Within transition-state theory on r2SCAN+rVV10, the etch step (*Ge)2(*GeH)SiF + HF(g) → (*Ge)(*GeH)SiF2 + *GeH (HF breaking the Si-Ge back bond; Ge in place of three of the site's Si neighbours) on Si(100)-(2×1):H with one H on each dimer atom (1.18 nm² slab cell) (remark: this method missed its lab check on barriers) is found to have a log10 of the reaction rate per free site (s⁻¹) from the gas at 1 Torr and 25 °C of -14.6, a log10 of the reaction rate per free site (s⁻¹) from the gas at 1 Torr and 250 °C of -7.0, a log10 of the reaction rate per free site (s⁻¹) from the gas at 1 Torr and 600 °C of -2.9, a log10 of the unimolecular rate constant in s⁻¹ at 25 °C, adsorbed state to transition state of -10.7, a log10 of the unimolecular rate constant in s⁻¹ at 250 °C, adsorbed state to transition state of -0.9 and a log10 of the unimolecular rate constant in s⁻¹ at 600 °C, adsorbed state to transition state of 4.3.
Within ωB97X-D3(BJ), an intermediate complex in the ligand exchange MoOCl3 + AlH3 → MoH(O)Cl2 + AlH2Cl in the gas phase (doublet, with both the old and the new bonds) is found to have a scissile Mo–Cl bond distance of 2.44 Å, a MBO of the Mo–Cl bond that breaks in the reaction of 0.61, a scissile Al–H bond distance of 1.74 Å, a MBO of the Al–H bond that breaks in the reaction of 0.38, a r(Mo–H) for the bond made in the reaction of 1.80 Å and a Mo-H MBO (bond formed on reaction) of 0.55.
O3 adsorbed on Pt(111) was studied in RPBE//rev-vdW-DF2 (remark: the same calculation in rev-vdW-DF2 missed its lab check), where its adsorption energy ΔE_ads (exothermic negative) equals -1.02 eV and its formation energy ΔEf with respect to gaseous H2O and H2 equals 7.54 eV.
the zinc-blende phase of AlN in which calcium substitutes for 4.17% of the cations and oxygen for 4.17% of the anions (σ = 0, single SQS configuration, Al46Ca2N46O2) was studied in r2SCAN+rVV10 (remark: not checked against measurements), where its energy difference from the wurtzite phase, E − E_wurtzite equals 56.0 meV per formula unit.
An N atom (bonded to O, and to 3 Ir of the surface) of intact adsorbed NO on Ir(111) (clean surface) (coverage 0.98 × 10¹⁴ cm⁻²) was studied in r2SCAN ΔSCF on r2SCAN+rVV10 geometries, where its N 1s binding energy (referenced to the Fermi level, calibrated to one measured line) equals 400.53 eV.
hydroxylated wurtzite-structure ZnO(0001) with 5.6 bridging OH per nm², following replacement of 0.9 OH per nm² with F (1.08 nm² slab cell) was studied in r2SCAN+rVV10 (remark: from a provisional projection; the polar slab has an unscreened field), where its mean F-Zn ICOHP for added fluorine bonded to 3 Zn equals -0.96 eV and its mean BO(F–Zn) by ICOBI, added F bonded to 3 Zn equals 0.12.
Within LAK on r2SCAN geometries, an O atom (bonded to 2 In and 2 Zn at 1.97 to 2.23 Å) in amorphous In-Zn oxide (In:Zn = 1:1) (defect-free, quenched sample 4) (remark: such values missed their lab check; a learned potential made the glass) is found to have a ¹⁷O quadrupolar coupling constant C_Q of -1.97 MHz.
Within DFT (PBEsol), off-center W_Si in orthorhombic ZrSi2 (space group Cmcm) (Si 4c site with nearest-neighbor Si at 2.39 Å) (remark: not checked against measurements) is found to have an E_f − E_f,min for W sites, Zr-rich limit bounded by zero native defect formation energy of 0.00 eV, an E_f − E_f,min for W sites, Si-rich limit bounded by zero native defect formation energy of 4.13 eV and a defect formation energy relative to the lowest-energy W site, with chemical potentials halfway between their extremes of 1.40 eV.
Within RPBE, the (42-63) twin boundary in Mg-type Ru (remark: not checked against measurements) is found to have a work of separation into two free surfaces of 4.18 J/m².
Within transition-state theory on r2SCAN+rVV10, WF6 adsorbed on a full inhibitor layer of butanethiol (bound by BuSH → C4H9S* + ½ H2; 5.6 per nm²) on clean (100) surface of TiN (1.78 nm² surface unit cell, gas-phase pressure of 10 Pa) (remark: not checked against measurements; its electronic state is in doubt; the reference layer relaxed to a lower form; with estimated vibrations) is found to have a common logarithm of the fraction of sites occupied by the intact molecule at equilibrium at 400 °C, disregarding reactions of -8.9.
interstitial H in amorphous InGaZnO4 of low density (5.24 g/cm³) (168-atom sample no. 8, Fermi level at the conduction band minimum, against ½H2) was studied in r2SCAN meta-GGA (remark: a learned potential made the glass; not checked against measurements), where its defect formation energy at the lowest-energy site, q = +1 equals -1.29 eV and its formation energy E_f at the most favorable site for charge -1, with the -1 state restricted to the hydride equals 0.67 eV.
the water-solvated [Ca(HO2)(OH)(H2O)5] complex (distorted pentagonal bipyramidal, singlet, ligand bound by 1 OH, protonated at coordinated O; ligand, in any protonation state: peroxide) was studied in B3LYP-D4/C-PCM with no outer waters, where its bond length from Ca to the ligand's OH equals 2.558 Å, its bond distance between calcium and the hydroxyl oxygen equals 2.209 Å, its shortest Ca–O(water) distance equals 2.450 Å and its longest Ca–OH2 bond length equals 2.482 Å.
the reaction AlHCl2* → AlCl2* + H* on Rh(111) was studied in harmonic transition-state theory on rev-vdW-DF2 (remark: this method missed its lab check on barriers), where its 300 °C reverse rate constant per site at unit coverages, log10(k/s⁻¹) equals 12.7 and its log10 of the reaction probability per gas-surface collision at 300 °C equals 0.0.
SiF2I2 on Si-terminated Mo5Si3(110) was studied in r2SCAN+rVV10//rev-vdW-DF2 (remark: the same calculation in rev-vdW-DF2 missed its lab check), where its adsorption energy ΔE_ads (exothermic negative) equals -0.59 eV and its formation energy (gas-phase reference states: HF, SiH4, HI, H2) equals -4.58 eV.
Within ωB97M-V//r2SCAN+rVV10, the reaction Ta(NMe2)5 → Ta(NMe2)4* + NMe2* (Ta(NMe2)5 = pentakis(dimethylamido)tantalum) on amorphous Al2O3 with 7.2 OH per nm² (1.11 nm² cell) (remark: r2SCAN+rVV10 missed its lab check on barriers; a higher saddle may lie on the way; a lower path may exist; crowded by its periodic images; one patch of a glass that a learned potential made; other bonds change too; the slab has a lower form) is found to have a transition-state energy referenced to the reactants at infinite separation of 1.15 eV.
Within r2SCAN+rVV10 with HSE06 band edges, a Zn substitutional on W (Zn_{W}) in 2H-WS2 (at the chemical-potential limit giving the lowest formation energy, Δμ(Zn) = -1.95 eV, Δμ(W) = -2.74 eV (elemental references)) (remark: a lower state may be missing; not checked against measurements) is found to have an energy of formation for net charge -1 with the electron chemical potential at the VBM of 4.62 eV, an energy of formation for net charge -2 with the electron chemical potential at the VBM of 5.70 eV and a midgap formation energy of 3.83 eV.
Within rev-vdW-DF2, the reaction AlH3(N(CH3)3)* → AlH2(N(CH3)3)* + H* on Al-terminated θ-CuAl2(001) precovered with 1.1 dmap per nm² (1.83 nm² cell, dmap: 1-dimethylamino-2-propoxide) (remark: this method missed its lab check on clean surfaces' barriers; the surface itself rearranges) is found to have a forward activation barrier from the adsorbed reactant of 0.56 eV and a transition-state level on the energy profile, with the gas-phase reactant as zero of -1.06 eV.
The reaction O-H* + Hf(OiPr)4 → O-Hf(OiPr)3* + iPrOH (Hf(OiPr)4 = tetraisopropoxohafnium) on OH-terminated a-WO3 (4.1 OH/nm²) as a model for tungsten native oxide (in-plane cell area 1.46 nm²) was studied in r2SCAN+rVV10 (remark: one patch of a glass that a learned potential made; other bonds change too), where its interatomic distance across the newly formed Hf–O bond in the relaxed product equals 2.25 Å.
Within transition-state theory on r2SCAN+rVV10, bis(dimethylamino)dimethylsilane adsorbed on a-Si3N4 surface bearing 4.3 NH2 groups and 4.3 NH groups per nm² (in-plane cell area 1.16 nm²) (remark: not checked against measurements; one patch of a glass that a learned potential made; the slab has a lower form) is found to have an activation energy for molecular desorption from the Arrhenius equation at 250 °C of 0.64 eV, a log10 of the prefactor of molecular desorption in s⁻¹ at 250 °C of 18.2, a lg(k_des/s⁻¹), molecular desorption, T = 150 °C of 10.6, a lg(k_des/s⁻¹), molecular desorption, T = 250 °C of 12.0 and a lg(k_des/s⁻¹), molecular desorption, T = 350 °C of 13.0.
a cluster of 4 Ir atoms on the bare TaC(100) surface (most stable structure located, not reacted with the substrate) was studied in RPBE (remark: the same calculation in r2SCAN+rVV10 missed its lab check), where its energy released per atom when isolated adatoms aggregate into the cluster (positive if exothermic) equals 0.62 eV, its reaction energy for cluster(N) → cluster(N−1) + isolated adatom, all adsorbed equals 0.73 eV, its energy per metal atom referenced to the bulk phase of the metal equals 0.92 eV, its cluster binding energy per atom with respect to atoms in vacuum (> 0 if bound) equals 5.61 eV and its binding energy relative to separate adsorbed clusters of 2 and 2 atoms (positive if bound) equals 0.78 eV.
the (30-35) twin grain boundary in WC-structure TaN was studied in DFT (PBEsol) (remark: not checked against measurements; a lower structure may exist), where its work of separation into two free surfaces equals 4.70 J/m².
Within B2GP-PLYP-D3(BJ)//ωB97X-D3(BJ), the gas-phase dissociative electron attachment e⁻ + GaH3(py) → GaH2(py)⁻ + H (py: pyridine) (remark: not checked against measurements; a ground state's spin is unsure) is found to have a thermochemical threshold Eth(0 K) of 2.86 eV.
Within ωB97M-V/SMD//B3LYP-D4, the breaking of the silicon-silicon bond in SiH(OH)2-SiH3 (a molecular model of silicon) by HF under aqueous conditions (with 3 extra explicit water molecules and 1 M etchant, via an associative route) (remark: this method missed its lab check) is found to have a G_rel of the reactant complex (RC) at 25 °C, with the infinitely separated reactants set to zero of 21.3 kJ mol⁻¹, a free energy of TS1 (Si–F formation with H transfer) relative to the isolated reactants at 25 °C of 50.6 kJ mol⁻¹, a ΔG of the adduct intermediate with respect to the separate reactants at 25 °C of 45.6 kJ mol⁻¹, a relative Gibbs energy of TS2 at 25 °C (Si-Si bond cleavage and 3 H transfers, separated reactants = 0) of 68.4 kJ mol⁻¹ and a Gibbs free energy change from the separated reactants to the product complex at 25 °C of -120.9 kJ mol⁻¹.
gaseous RuF(CO)4 (name: tetracarbonylfluororuthenium) was studied in PBE0-D3(BJ)//ωB97X-D3(BJ) (remark: not checked against measurements), where its vertical ionization potential equals 8.06 eV, its adiabatic IP equals 7.63 eV, its vertical EA equals 1.98 eV, its electron affinity (adiabatic) equals 2.63 eV and its anion vertical detachment energy equals 3.66 eV.
One Cl2 molecule in Si4O5N2 glass (static, min.-energy site, 1 cell, d(center–nearest atom) = 3.03 Å in pristine glass, min. contact d(Cl···O) = 2.96 Å) was studied in r2SCAN+rVV10 (remark: a learned potential made the glass; for the intact gas, which may also react with the glass), where its highest harmonic frequency from the guest-only partial Hessian equals 540 1/cm, its rigid-host harmonic frequency ω of guest mode 2 (in descending order of frequency) equals 150 1/cm, its 3rd highest harmonic vibrational wavenumber of the guest in the rigid glass equals 100 1/cm, its guest harm. vib. freq. (4th highest, glass fixed) equals 90 1/cm, its guest harm. vib. freq. (5th highest, glass fixed) equals 70 1/cm and its guest harm. vib. freq. (6th highest, glass fixed) equals 50 1/cm.
NH3 adsorbed on bare AlN(10-10) (coverage 1.08 per nm², intact) was studied in r2SCAN+rVV10, where its shortest adsorbate–surface N–Al distance equals 1.99 Å, its closest H···N hydrogen-bonding contact from adsorbate N-H to the acceptor N equals 1.86 Å and its largest-magnitude change in N-H bond length on adsorption (signed) equals 0.045 Å.
A complex of a P substitutional on Si and an O monovacancy (P_{Si}–V_{O}) in quartz (SiO2) (space group P3_221) (charge +1, atom: O with 1 P at 1.56 Å and 1 Si at 1.69 Å, 1.6 Å from the defect) was studied in PBEsol ΔSCF on r2SCAN geometries (remark: such values missed their lab check), where its EB(O 1s) − EB(O 1s, perfect crystal) equals 1.90 eV.
Within BEEF-vdW on rev-vdW-DF2 geometries, an ordered monolayer of the amine C12H27N (R-NH2 → RNH2*, R = dodecyl) on unmodified tungsten (110) (3.54 molecules/nm², 1 per cell) (remark: not checked against measurements) is found to have an energy change per molecule on reaction of the gas with the uncoated surface (negative if energy is released) of -1.57 eV and a bare-substrate work function of 5.06 eV.
Ga,F-codoped polar orthorhombic ZrO2 (Pca2₁) with Ga on 12.5% of cation sites and F on 6.25% of anion sites (no applied stress, one quasirandom Zr28Ga4O60F4 supercell, single-domain homogeneous reversal, Pbcm-mediated, O crossing from one side of the cation planes to the other) was studied in DFT-LDA (remark: the same calculation in r2SCAN+rVV10 missed its lab check; real films switch at far lower fields), where its intrinsic coercive field from the maximum slope of the switching path, forward equals 11.6 MV/cm and its Ec (intrinsic, max. path slope, backward) equals 11.9 MV/cm.
gaseous Mo(CO)(N2) (name: carbonyl(dinitrogen)molybdenum) was studied in ωB97M-V//ωB97X-D3(BJ) (remark: a ground state's spin is unsure), where its quintet-to-triplet electronic energy change equals 0.19 eV.
Within r2SCAN meta-GGA, a Zr substitutional on Si (Zr_{Si}) in zinc-blende GeSi (ordered structure, neutral charge state, off-center Zr) is found to have a d(Zr–Ge) for the 3 closest Ge neighboring Zr or its starting site of 2.56 Å, a k_stretch(Zr–Ge) for the 3 nearest Ge neighbouring Zr or its starting site of 9.8 eV/Å², a d(Zr–Ge) for the 4th closest Ge atom among the neighbours of Zr and of its initial site of 2.89 Å and a Zr–Ge stretching force constant for the 4th nearest Ge among the neighbors of Zr and of its initial site of 3.1 eV/Å².
MoO2Br2(ads) → MoO2Br(ads) + Br(ads) on Mo(110) at a CH3 precoverage of 7.1 nm⁻² (slab cell with a surface area of 1.12 nm²) was studied in optB88-vdW//rev-vdW-DF2 (remark: the same calculation in rev-vdW-DF2 missed its lab check on clean surfaces' barriers; only an estimate, as no saddle converged), where its forward activation barrier from the adsorbed reactant equals 0.53 eV, its transition-state level on the energy profile, with the gas-phase reactant as zero equals -2.52 eV and its coverage-induced shift of the transition-state energy from its clean-surface value, both relative to the gas phase equals 2.60 eV.